DFT results

| crystal | system | theory | remark | result |
|---|---|---|---|---|
| decomposition of CH3OH* to CH3O* + H* over Rh(111) in the presence of coadsorbed cyclopentadienyl (Cp) at 1.9 nm⁻² | 1.57 nm² surface supercell | optB88-vdW//rev-vdW-DF2 | the same calculation in rev-vdW-DF2 missed its lab check on clean surfaces' barriers | transition-state energy relative to the adsorbed reactant 0.70 eV; reverse E_a relative to isolated adsorbed products 0.77 eV |
| reaction Ru(tmm)(CO)3* → Ru(CH2C(CH)CH2)(CO)3* + H* on Ru(10-15) precovered with 8.9 NH per nm² | 1.69 nm² cell, tmm: trimethylenemethane | optB88-vdW//rev-vdW-DF2 | the same calculation in rev-vdW-DF2 missed its lab check on clean surfaces' barriers | transition-state energy relative to the adsorbed reactant 1.18 eV; apparent activation energy relative to the gas-phase reactant -0.66 eV; change in apparent activation energy relative to the clean surface, both measured from the gas phase 3.10 eV |
| reaction Ir(C2H4)2(acac)* → Ir(C2H4)(acac)* + C2H4* on Ir(211) precovered with 7.7 O per nm² | 1.82 nm² cell, acac: acetylacetonate | rev-vdW-DF2 | this method missed its lab check on clean surfaces' barriers; DFT didn't follow the whole path | transition-state energy relative to the adsorbed reactant 0.87 eV; apparent activation energy relative to the gas-phase reactant -1.29 eV |
| reaction Al(CH3)F* → Al(CH3)* + F* on Al-terminated D023-ZrAl3(110) | - | optB88-vdW//rev-vdW-DF2 | the same calculation in rev-vdW-DF2 missed its lab check | transition-state energy relative to the adsorbed reactant 0.46 eV |
| CH3NC(CH)N* → CH3NCCH* + N* step on a θ-CuAl2(101) slab with mixed Al/Cu termination | - | r²SCAN+rVV10//rev-vdW-DF2 | the same calculation in rev-vdW-DF2 missed its lab check; the surface itself rearranges | transition-state energy relative to the adsorbed reactant 1.20 eV |
| Si2H6* → SiH3SiH2* + H* on Si-terminated tetragonal WSi2(112) with 9.6 preadsorbed Si atoms/nm² | 1.24 nm² surface supercell | rev-vdW-DF2 | this method missed its lab check on clean surfaces' barriers; the surface itself rearranges | transition-state energy relative to the adsorbed reactant 0.27 eV; reverse E_a relative to isolated adsorbed products 1.03 eV; apparent activation energy relative to the gas-phase reactant -0.40 eV; change in apparent activation energy relative to the clean surface, both measured from the gas phase -0.29 eV |
| HCl* dissociation step to Cl* + H* on RhAl(110), Al/Rh termination, 6.9 Cl per nm² precoverage | 1.01 nm² surface supercell | RPBE//rev-vdW-DF2 | an adsorbed state may be short-lived; the reactant is unbound in this method, so this means little | transition-state energy relative to the adsorbed reactant 0.40 eV |
| SiHCl3(a) → SiCl3(a) + H(a) on the Cu(111) facet | - | optB88-vdW//rev-vdW-DF2 | the same calculation in rev-vdW-DF2 missed its lab check | transition-state energy relative to the adsorbed reactant 0.37 eV; apparent activation energy relative to the gas-phase reactant -0.12 eV |
| *MoOF4 → *MoOF3 + *F on Mo(110) predosed with fluorine to 10.7 atoms nm⁻² | 1.12 nm² surface supercell | r²SCAN+rVV10//rev-vdW-DF2 | the same calculation in rev-vdW-DF2 missed its lab check on clean surfaces' barriers; the layer rearranges into a higher form than its reference, and a lower one may exist; an adsorbed state may be short-lived; the layer has a lower arrangement that the search missed | transition-state energy relative to the adsorbed reactant 0.11 eV |
| adsorbed SiH2Cl2 → adsorbed SiHCl2 + adsorbed H on Ni/Si-terminated NiSi(111) bearing 1.9 Me-amd ligands per nm² | 1.54 nm² cell, Me-amd: N,N'-dimethylacetamidinate | RPBE//rev-vdW-DF2 | an adsorbed state may be short-lived; the barrier may be too high, as the path starts above the reactants' lowest state; the layer rearranges into a higher form than its reference, and a lower one may exist; the search may have missed a lower arrangement of the layer; the saddle is mainly another motion than the bond's breaking | transition-state energy relative to the adsorbed reactant 0.12 eV |
| SiH2Cl2* → SiHCl2* + H* on Ru/Si-terminated RuSi(110) (CsCl-type) with 14.4 Si per nm² already adsorbed | 0.97 nm² surface supercell | RPBE//rev-vdW-DF2 | the reactant is unbound in this method, so this means little | transition-state energy relative to the adsorbed reactant 0.83 eV |
| the reaction RuCp2* → Ru(Cp)* + (Cp)* on Al-terminated RuAl(100) precovered with 2.5 (Cp) per nm² | 1.61 nm² cell | optB88-vdW//rev-vdW-DF2 | the same calculation in rev-vdW-DF2 missed its lab check on clean surfaces' barriers; only an estimate, as no saddle converged | transition-state energy relative to the adsorbed reactant 2.75 eV; apparent activation energy relative to the gas-phase reactant 1.92 eV |